Computed values

r2SCAN+U run on ErVO₃ (Pnma, orthorhombic), (121) face finished: energy of adsorption Ead of H bound to an anion = -0.21 eV
r2SCAN+U run on RbFeMo₂O₈ (rubidium iron molybdate) (P3̄m1, trigonal), (0001) face finished: energy of adsorption Ead of H bound to an anion = -0.09 eV
r2SCAN+U run on La₂Mo₃O₁₂ (lanthanum(III) molybdate) (C2/c, monoclinic), (010) face finished: energy of adsorption Ead of H bound to an anion = -0.22 eV
r2SCAN+U with 5 eV on Ni run on double perovskite barium nickel tungstate, (111) face, on: anion, u: Ni 5 finished: energy of adsorption Ead of H bound to an anion = -0.43 eV
r²SCAN run on Ca₂LuSbO₆ (R3̄, rhombohedral), (011̄2) face finished: energy of adsorption Ead of H bound to an anion = -0.56 eV
r2SCAN+U run on cubic hafnium pyrovanadate (Pa3̄, cubic), (100) face finished: energy of adsorption Ead of H bound to an anion = -0.35 eV
r²SCAN run on Ga4Sb2O9 (Pbam), (010) surface finished: energy of adsorption Ead of H bound to an anion = 0.99 eV
r2SCAN+U run on ScV₂O₆ (Cm, monoclinic), (010) face finished: energy of adsorption Ead of H bound to an anion = -0.86 eV
r²SCAN run on TaBO4 (I41/amd), (100) surface, on: anion finished: energy of adsorption Ead of H bound to an anion = 0.51 eV
r2SCAN+U run on double perovskite Ca₂FeTaO₆, (001) face, on: anion finished: energy of adsorption Ead of H bound to an anion = -0.84 eV
r2SCAN+U run on NdVO₃ (P2₁/m, monoclinic), (112) face finished: energy of adsorption Ead of H bound to an anion = -0.01 eV
r2SCAN+U run on O3-sodium ferrite, (101̄4) face finished: energy of adsorption Ead of H bound to an anion = -0.36 eV
r2SCAN+U with 3 eV on V run on ZrVO₄ (P2/c, monoclinic), (010) face, on: anion, u: V 3 finished: energy of adsorption Ead of H bound to an anion = -1.41 eV
r2SCAN+U run on Gd₇Ti₈O₂₆ (P1, triclinic), (11̄2) face finished: energy of adsorption Ead of H bound to an anion = -0.74 eV
r2SCAN+U run on Ti2WO6 (P-31m), (11-1) surface finished: energy of adsorption Ead of H bound to an anion = -0.15 eV
r2SCAN+U with 5 eV on Ni run on double perovskite La₂NiTiO₆, (010) face, on: anion, u: Ni 5 finished: energy of adsorption Ead of H bound to an anion = -0.05 eV
r2SCAN+U with 0 eV on Mo run on YMoO₃ (Pnma, orthorhombic), (121) face, on: anion, u: Mo 0 finished: energy of adsorption Ead of H bound to an anion = -0.20 eV
r²SCAN run on Ca2CeO4 (Pbam), (010) surface finished: energy of adsorption Ead of H bound to an anion = 0.00 eV
r2SCAN+U run on Mo₄O₁₁ (Pc, monoclinic), (001) face finished: energy of adsorption Ead of H bound to an anion = -0.61 eV
r2SCAN+U run on La2NiO4 (Cmce), (001) surface finished: energy of adsorption Ead of H bound to an anion = -0.03 eV
r²SCAN run on Ba₅Nb₄O₁₅ (P3̄m1, trigonal), (0001) face finished: energy of adsorption Ead of H bound to an anion = 0.44 eV
r2SCAN+U with 1.7 eV on Mo run on LiMo₂O₄ (Imma, orthorhombic), (010) face, on: anion, u: Mo 1.7 finished: energy of adsorption Ead of H bound to an anion = -0.20 eV
r²SCAN run on wolframite-type iron(II) tungstate, (010) face finished: energy of adsorption Ead of H bound to an anion = 0.52 eV
r2SCAN+U run on CaLaGaTiO₆ (Pc, monoclinic), (010) face, on: anion finished: energy of adsorption Ead of H bound to an anion = 0.02 eV
r2SCAN+U+rVV10 run on LiMg₃VO₅ (Cm, monoclinic), (010) face, on: anion finished: energy of adsorption Ead of H bound to an anion = 0.89 eV
r2SCAN+U run on anatase (titania), (101) face finished: energy of adsorption Ead of H bound to an anion = 0.14 eV
r2SCAN+U run on murdochite-type Ni₆MnO₈ (Fm3̄m, cubic), (100) face, on: anion finished: energy of adsorption Ead of H bound to an anion = -1.02 eV
r2SCAN+U run on SnV₃O₉ (Cc, monoclinic), (010) face finished: energy of adsorption Ead of H bound to an anion = -1.17 eV
r2SCAN+U run on Fe3BO6 (Pnma), (211) surface finished: energy of adsorption Ead of H bound to an anion = -1.44 eV
r2SCAN+U run on spinel cadmium ferrite (Fd3̄m, cubic), (100) face finished: energy of adsorption Ead of H bound to an anion = -1.16 eV
r²SCAN run on K2Ti4O9 (C2/m), (010) surface, on: anion finished: energy of adsorption Ead of H bound to an anion = 0.13 eV
r2SCAN+U run on hematite (iron sesquioxide), (011̄2) face, on: anion finished: energy of adsorption Ead of H bound to an anion = -0.77 eV